## LaScIn [P4/nmm], (001) surface, 7.8 Å film
PBEsol results
remark: doubtful
DOS near E_F (about ±0.2 eV): 1.395 states/eV per atom

## orthorhombic CsBi2F7 (100) surface [Cmmm], 3.6 Å film
HSE06 results
average distance from each atom to its closest neighbor: 2.271 angstrom
slab thickness d between the centres of the outermost atoms: 2.828 angstrom
min. internuclear distance: 2.062 angstrom

## tetragonal BaGaSbF (101) surface [P4/nmm], 8.3 Å film
r2SCAN results
specific surface energy: 0.33 J/m²

## Mo3RuCo2Si3 [P3m1], (11-20) surface, 7.9 Å film
r2SCAN results
computed band gap: 0.00 eV

## trigonal CaYCu2Ge2 [P-3m1]
r2SCAN+SOC results
DOS near E_F (about ±0.2 eV): 0.472 states/eV per atom

## tetragonal Nb5Ga3 (101) surface [I4/mcm], 9.0 Å film
PBEsol results
specific surface energy: 2.33 J/m²

## trigonal In2AlN2As [P3m1], neutral H in an interstitial position (H_i), 24-atom cell, from the pure elements
PET-OMat-S (machine-learned potential) results
defect formation energy: 0.36 eV

## tetragonal Ti2W (110) surface [I4/mmm], 11.3 Å film
optB88-vdW results
remark: doubtful: it includes the strain energy of another functional's geometry
specific surface energy: 2.23 J/m²

## tetragonal SRO [I4/mcm], Zr replacing Sr (Zr_Sr), 1 in 8
HSE12s results
net spin magnetic moment per cell: 14 μB
largest local spin magnetic moment μ_spin: 1.194 μB

## La2Ir4GeAs3 [P-4m2], neutral La vacancy, 30-atom cell
r2SCAN results
mean outward relaxation of the nearest neighbours around the defect: -0.016 angstrom
maximum displacement of a host atom from its unrelaxed position: 0.075 angstrom

## CaHfGeO5 [C2/c], N substituting for O (site 1 of 3), 1 in 20
HSE06 results
substitution energy E_sub: 5.68 eV

## chalcopyrite silver indium sulfide, Ti replacing Ag (Ti_Ag), 1 in 8
r2SCAN results
substitution energy E_sub: -0.52 eV

## monoclinic HfSeTe [Cm], Sb replacing Te (Sb_Te) (site 4 of 5), 1 in 10
rVV10 results
substitution energy E_sub: 1.34 eV

## orthorhombic NbRh (100) surface [Pmma], 6.8 Å film
r2SCAN results
computed band gap: 0.00 eV
experimental value: bulk NbRh (phase not stated): band gap = 0 eV (a metal, no gap)

## Ca2CuO3 [Immm], (100) surface, 6.5 Å film
PBEsol+DMFT results
maximum dynamically screened moment of a d shell in the paramagnetic state: 0.182 μB
instantaneous d-shell moment (maximum over sites): 0.888 μB
quasiparticle mass renormalisation: 1.210

## rhombohedral lanthanum(III) selenide (0001) surface [R-3c], 9.8 Å film
HSE06 results
E_vac − E_CBM: 4.18 eV

## cubic TiAuAl [F-43m]
r2SCAN+D3(BJ)-ATM results
computed band gap: 0.87 eV

## monoclinic CrAuSe4 [P2/m], Mo replacing Cr (Mo_Cr), 1 in 4
r2SCAN+rVV10 results
remark: doubtful: it includes the strain energy of another functional's geometry
substitution energy E_sub: 1.11 eV

## trigonal FeCo4 [P-3m1], Ru replacing Fe (Ru_Fe), 16.7% Ru
r2SCAN results
lattice parameter along the a axis: 2.487 angstrom
c: 20.62 angstrom
mean dopant–neighbour distance over the 12 closest atoms: 2.551 angstrom
relative variation of the volume per atom: 0.683 %

## A15 Nb3Au, Pt replacing Nb (Pt_Nb), 1 in 24
r2SCAN+SOC results
DOS near E_F (about ±0.4 eV): 1.014 states/eV per atom

## cubic Cs2LiYI6 [Fm-3m], neutral Y-on-Li antisite defect (Y_Li), 40-atom cell
HSE06+SOC results
computed largest gap near E_F: 2.913 eV
net spin magnetic moment per cell: 1.997 μB
largest local spin magnetic moment μ_spin: 0.550 μB
highest atom-resolved orbital moment m_L in absolute value: 0.289 μB

## orthorhombic GeSeTe [Pmm2], sheet, 1 layer
r2SCAN+D3(BJ) results
remark: doubtful
WF: 4.50 eV

## tetragonal Ca2Au3InAl4 [P-4m2], neutral In-on-Au antisite defect (In_Au) (5-fold site), 30-atom cell, from the pure elements
rMS-RPBEl results
remark: doubtful: it includes the strain energy of another functional's geometry
defect formation energy: 1.67 eV

## WAs2 [Cmc21]
MS-B86bl results
DOS near E_F (about ±0.2 eV): 0.203 states/eV per atom